With RPBE//r2SCAN+rVV10, we obtain for the reaction OMe* + H* → MeOH (ligand's removal by adsorbed hydrogen; following MeOH → OMe* + H*) on bare Co(0001) (0.84 nm² cell) (remark: not checked against measurements) a reaction energy (to the separated products) of 0.46 eV, a reaction energy (to the adsorbed products, before desorption) of 0.47 eV and a desorption energy of the gaseous product of -0.02 eV.
With CCSD(T)//ωB97X-D3(BJ), we obtain for the gas-phase dissociative ionization e⁻ + Ru(MeCp)(NH2) → Ru(MeCp) + NH2⁺ + 2 e⁻ (remark: not checked against measurements; some of this molecule's thresholds have a large triples correction) a thermochemical threshold energy at 0 K of 15.29 eV.
Calculations on the (CH3)3CNH2 adsorbate on Ru(0001) with an existing adlayer of 1.9 C5H4Me per nm² (periodic surface cell of 1.59 square nanometres) with rev-vdW-DF2 (remark: this method missed its lab check on clean surfaces) yield an adsorption energy (negative if bound) of -1.12 eV.
Calculations on a Si atom (bonded to 4 Cl, and to O of the surface) of intact adsorbed SiCl4 on (0001) face of AlN with three quarters of its outermost aluminum atoms bound to OH and the remainder to H2O (surface coverage 1.00 nm⁻²) with HSE06 ΔSCF on r2SCAN+rVV10 geometries (remark: not checked against measurements; the slab has an unscreened polarization field; the surface is metastable, as it has a lower form; partly dissociated, with a bond stretched by over 18%; a bond of the surface opens) yield a core-level Si 2p3/2 binding-energy shift (relative to Si bonded to 4 Cl in gaseous SiCl4) of -2.19 eV.
With GGA-PBEsol, we obtain for the band of the symmetric W-O stretch of O bonded to Mo and three W (one mode per cell) at the reacting site after the step MoO2Cl* → MoO2* + Cl* (earlier: MoO2Cl2 dissociates at its bond to Cl) on pristine W(110) (slab model with a cell area of 1.1 nm²) (remark: other bonds also changed, which the equation doesn't show; the product may have lower forms) a mean length of the stretching bonds of 2.140 Å.
Calculations on an ordered monolayer of the thiol C4H10S (R-SH → RS* + ½ H2, R = butyl) on bare tetragonal W2N(001), of the β-Mo2N type (Γ = 5.46 molecules nm⁻², 1/cell) with r2SCAN+rVV10 on rev-vdW-DF2 geometries (remark: this kind of calculation missed its lab check; such changes were mostly too negative) yield a change in work function on coating of -0.77 eV.
With r2SCAN+rVV10, we obtain for Sc/P co-doped orthorhombic Pbcn HfO2 with 3.12% Sc and 3.12% P on the cation sites (fully relaxed Hf30ScPO64 supercell, one special quasi-random structure) a mean Bader charge of Sc of 2.14 e, a mean Bader charge of Hf of 2.73 e, a mean Bader charge of P of 3.83 e and a mean Bader charge of O of -1.38 e.
Calculations on the Li(Ga)-V(O) associate in monoclinic gallium sesquioxide (charge -1, spin 1/2, on the O site with 3 Ga at a mean 1.91 Å and the Ga site with 6 O at a mean 2.00 Å, about C1 symmetry, nucleus: Ga with 3 O at 1.85 to 1.90 Å, with the most spin) with DD-PBE0 on HSE06 geometries (remark: this charge is never the stable one) yield a quadrupole coupling eQVzz/h of ⁶⁹Ga of -11.7 MHz and a net spin on the atom (in its Voronoi cell) of 0.526 electrons.
Calculations on the reaction Si-C + HCl → Si-Cl + H-C of one molecule with one Si-C bond in amorphous SiOCN with 11 at.% H (Si40O40N18C10H14 model) (scission of one typical 2.02 Å bond, first shell of attacked Si: 2 O + 2 C, of departing C: 4 Si, Si–C–Si angles involving this bond 100°, 110° and 122°) with r2SCAN on r2SCAN+rVV10 geometries (remark: not checked against measurements; the glass is a bond-switching model) yield an energy of the molecule beside the bond before it reacts (relative to the free gas and the empty glass) of -0.13 eV.
With r²SCAN, we obtain for V_O–H complex near the a-Al2O3/a-InGaZnO4 interface (a-Al2O3 side of interface 1, d = 2.0 Å) (remark: one site in one model; the defect moves or rebonds away from this site; a lower structure may be missing; the passivant doesn't stay bonded at the defect; includes a wider rearrangement of the stack; its depth differs with its charge; not checked against measurements) a binding energy (positive if bound) relative to interstitial H 5.2 Å into the amorphous Al2O3 (Fermi level at the VBM of amorphous InGaZnO4) of 0.36 eV and a binding energy (positive if bound) relative to interstitial H 5.2 Å into the amorphous Al2O3 (Fermi level at the CBM of amorphous InGaZnO4) of 0.36 eV.
Calculations on an O atom (bonded to 3 In and 2 Zn; 3.52 Å from the defect) at interstitial H (charge +1; as a hydroxyl; nearest metals Zn at 2.5 Å, Zn at 2.5 Å, Zn at 2.5 Å, In at 2.7 Å and In at 2.8 Å) in amorphous In-Zn oxide (In:Zn = 1:1) with r²SCAN (remark: not checked against measurements; a learned potential made the glass; includes a lasting rearrangement of the glass; without the cell's charged background, about 0.2 eV higher per unit of positive charge; with the core hole its sign may differ) yield an initial-state O 1s binding-energy shift (relative to its element's mean in the defect-free film) of -0.06 eV and an initial-state O 1s binding-energy shift (relative to the same atom without the defect) of -0.06 eV.
With r2SCAN+rVV10, we obtain for polar Pca2₁ Hf0.75Zr0.25O2 containing Ba on 6.25% of cation sites together with compensating O-site vacancies on 3.12% of O sites (fully relaxed Hf23Zr7Ba2O62 supercell, one special quasi-random structure) (remark: not checked against measurements) a lattice constant a of 5.288 Å, a lattice constant b of 5.023 Å and a lattice constant c of 5.111 Å.
Calculations on O-deficient, Sr-doped monoclinic Hf0.5Zr0.5O2 (P21/c), 3.12% of cation sites holding Sr and 1.56% of O sites empty for charge neutrality (coherent with the (111) plane of the polar phase at +2% biaxial strain, in its own most stable orientation, one SQS supercell (Zr16Hf15SrO63)) with HSE06 on r2SCAN+rVV10 geometries (remark: not checked against measurements) yield an energy relative to the polar Pca21 film of -2.2 meV per formula unit.
Calculations on the Lu(Hf)-Cu(i) associate in monoclinic hafnium(IV) oxide [P2_1/c, #14] (ground-state configuration in each charge state) with DD-r2SCAN (remark: not checked against measurements) yield a relaxation volume (charge +1, Fermi level at the valence band top) of 11.5 Å³ and a relaxation volume (charge +1, Fermi level at the conduction band bottom) of 12.8 Å³.
Calculations on an ordered monolayer of the sulfonic acid C10H5F17O3S (R-SO3H → RSO3* + H*, R = 1H,1H,2H,2H-perfluorodecyl, H* on a surface anion) on pristine GaN(10-10) (Γ = 3.04 molecules nm⁻², 1/cell) with optB88-vdW on rev-vdW-DF2 geometries (remark: this kind of calculation missed its lab check; such changes were mostly too negative) yield a change in work function on coating (the step in the vacuum level, with no band bending) of 0.37 eV.
With ωB97M-V/C-PCM//B3LYP-D4, we obtain for the aqueous cleavage of the Si-C bond of Si(OH)3-CF3 (a cluster model of a low-k film, as made or after a plasma) by water (3 further explicit waters, in pure water, associative path) (remark: this method missed its lab check; the change with temperature is unreliable) a log10 of the Eyring rate per bond in s⁻¹ (80 °C, in pure water) of -3.5 and a log10 of the Eyring rate per bond in s⁻¹ (160 °C, in pure water) of -2.3.